melt-quenched amorphous BNH (atomic ratio B:N:H = 39:26:35, 2.630 g/cm3); r2SCAN+rVV10 (remark: a learned potential made the glass; the glass is under strong stress); electronic dielectric constant: 5.41; static dielectric constant: 8.94
melt-quenched amorphous Hf0.6Al0.4Ox; r2SCAN+rVV10 (remark: a learned potential made the glass); electronic dielectric constant: 3.84; static dielectric constant: 16.7
amorphous Si61Mg39 oxide; r2SCAN+rVV10 (remark: a learned potential made the glass); electronic dielectric constant: 2.45; static dielectric constant: 6.22
melt-quenched amorphous S0.5Te0.23Ge0.2Sb0.07; r2SCAN+rVV10 (remark: a learned potential made the glass); electronic dielectric constant: 6.88; static dielectric constant: 11.8
melt-quenched amorphous Ta0.73Hf0.19La0.08Ox; r2SCAN+rVV10 (remark: a learned potential made the glass); electronic dielectric constant: 4.26; static dielectric constant: 18.8
melt-quenched amorphous hafnium aluminum yttrium oxynitride (Hf0.56Al0.24Y0.2O1.362N0.279); r2SCAN+rVV10 (remark: a learned potential made the glass); electronic dielectric constant: 4.39; static dielectric constant: 19.1
melt-quenched amorphous SnGeOx (Sn:Ge = 70:30); r2SCAN+rVV10 (remark: a learned potential made the glass); electronic dielectric constant: 3.91; static dielectric constant: 13.5
amorphous Al45Si28Sr27 oxide; r2SCAN+rVV10 (remark: a learned potential made the glass); electronic dielectric constant: 2.62; static dielectric constant: 8.10
amorphous Zn54Ge26W20 oxide; r2SCAN+rVV10 (remark: a learned potential made the glass); electronic dielectric constant: 3.55; static dielectric constant: 11.2
amorphous Hf53Zr47 oxynitride with 13% N; r2SCAN+rVV10 (remark: a learned potential made the glass); electronic dielectric constant: 5.02; static dielectric constant: 24.7
melt-quenched amorphous Hf0.54La0.46Ox; r2SCAN+rVV10 (remark: a learned potential made the glass); electronic dielectric constant: 4.25; static dielectric constant: 24.2
melt-quenched amorphous Zr0.43Ta0.37Hf0.13Si0.07Ox; r2SCAN+rVV10 (remark: a learned potential made the glass); electronic dielectric constant: 4.30; static dielectric constant: 20.0